Simulation summary

Compound; System; Theory; Largest Cl–Zr–O bond angle [degrees]
gaseous ZrCl4(OMe2); name: tetrachloro(dimethyl ether)zirconium; ωB97X-D3(BJ); 176